First-principles data

- TiVFeCo (space group F-43m): r2SCAN energy of formation -0.19 eV/atom
- Co6SiSb (space group P4/mmm), ε = -2.25% along [001], all other strain components zero: PBEsol+DMFT largest lasting moment of a d shell in the paramagnet 0.543 μB, largest instantaneous moment of a d shell 1.505 μB, mass enhancement of the quasiparticles 1.677